Simulation summary

Task: estimate the r2SCAN result for a near-interfacial germanium vacancy in a SiO₂/Si₀.₇₅Ge₀.₂₅ heterostructure ((110) orientation, Si₀.₇₅Ge₀.₂₅ strained to match Si) (8.7 angstroms inside the Si₀.₇₅Ge₀.₂₅ from interface 1, at a site with 2 Ge and 2 Si bonds) (remark: one site in one model; shallow levels aren't counted).
Answer: stable charge with the Fermi level at the VBM of Si0.75Ge0.25 0.00 e and stable charge with the Fermi level at the CBM of Si0.75Ge0.25 -1 e